Computed values

compound	space group	functional	result
Mn3Sn2V(PO4)6	R3	r²SCAN+U shifted to the HSE06 gap	refractive index extrapolated to infinite wavelength 1.90; ion-clamped dielectric constant 3.63; optical constant n at 589 nm 2.08; Δn(λ → ∞) 0.034; birefringence at a wavelength of 589 nm 0.021; energy at which direct absorption first reaches 1 per micrometre 2.29 eV
indium monobromide	I41/amd	r²SCAN+rVV10	energy separation between the two highest valence bands 0.76 eV
NaLa(NH2)4	Cc	r2SCAN	Vzz at the Na nucleus 0.93 ×10²¹ V/m²; ηQ(Na) 0.76; magnitude of e²qQ/h at the Na site 2.34 MHz; position of the highest-frequency peak in the sodium NQR spectrum 1.28 MHz; Vzz at the La nucleus -3.18 ×10²¹ V/m²; ηQ(La) 0.65
Nb2VRu3	P4/mmm	r2SCAN	mean atoms-in-molecules (AIM) charge on Nb 1.06 e; mean atoms-in-molecules (AIM) charge on V 1.15 e; mean atoms-in-molecules (AIM) charge on Ru -1.09 e